DFT results

compound	symmetry	system	theory	remark	specific surface energy [J/m2]
(110) Mg₃AgCu₂ surface	P4/mmm	4.4 Å thin film	r2SCAN+SOC	doubtful: it includes the strain energy of another functional's geometry	1.0
(010) LaYNiCu surface	Amm2	11.3 Å thin film	DFT (PBEsol)	-	1.2
(0001) Pt₃Sn surface	P6₃/mmc	9.2 Å thin film	r2SCAN+SOC	doubtful: it includes the strain energy of another functional's geometry	1.2
(101̄0) β-germanium nitride surface	-	13.9 Å thin film	DFT (PBEsol)	-	1.7
(010) SrSn₅Te₆ surface	C2/m	6.7 Å thin film	SevenNet-0 (machine-learned potential)	-	0.3
(100) BaCoSi₂ surface	Pmmn	5.8 Å thin film	DFT (r2SCAN)	-	1.1
(110) Ag₂HgGeS₂Te₂ surface	Fmm2	12.0 Å thin film	hybrid DFT (HSE06)	doubtful: it includes the strain energy of another functional's geometry	0.2
(110) Y₅Cu₄Ga surface	P4/mmm	7.3 Å thin film	HSE12s	doubtful: it includes the strain energy of another functional's geometry	1.2
Ga2Al3O8	C2/m	(100) surface, 13.5 Å film	hybrid DFT (HSE06)	doubtful: it includes the strain energy of another functional's geometry	1.1
PbO₂ (lead dioxide)	Pnma	(100) face, 12.2 Å thin film	PBEsol+D3(BJ)	doubtful: it includes the strain energy of another functional's geometry	0.9
(112̄0) MnPbTeO₆ surface	P312	10.2 Å thin film	WC	not the ground state; doubtful: it includes the strain energy of another functional's geometry	1.2
(110) ScPdNiGa surface	F4̄3m	10.9 Å thin film	r2SCAN-L	doubtful: it includes the strain energy of another functional's geometry	1.2
(100) gadolinium aluminate perovskite surface	Pnma	10.6 Å thin film	DFT (r2SCAN)	-	1.7
Ti2VSi3	Amm2	(010) surface, 7.5 Å film	DFT (PBEsol)	-	2.3
(010) HgZn₄S₃Te₂ surface	Cm	8.1 Å thin film	optPBE-vdW	doubtful: it includes the strain energy of another functional's geometry	0.3
(110) Pd₄Cu surface	I4/mmm	3.9 Å thin film	DFT (r2SCAN)	-	1.8
(110) Pt₂NiAg surface	P4/mmm	5.8 Å thin film	DFT (PBEsol)	-	2.1
(100) Pb₂SSe surface	Pmn2₁	4.3 Å thin film	DFT (r2SCAN)	-	0.2
Pd6AuIn5	Immm	(001) surface, 13.6 Å film	DFT (PBEsol)	-	1.0
(110) Ag₃Cu₇ surface	Pmmm	6.1 Å thin film	WC	doubtful: it includes the strain energy of another functional's geometry	1.6
(010) Ba₂TiS₃Se surface	Immm	4.9 Å thin film	DFT (PBEsol)	-	0.3
(112̄0) Ga₃NPSb surface	P3m1	5.6 Å thin film	r2SCAN+SOC	-	0.4
Pb2Ti3O8	C2/m	(110) surface, 16.0 Å film	optPBE-vdW	doubtful: it includes the strain energy of another functional's geometry	0.6
(110) Pb₅STe₄ surface	C2/m	8.5 Å thin film	DFT (PBEsol)	-	0.4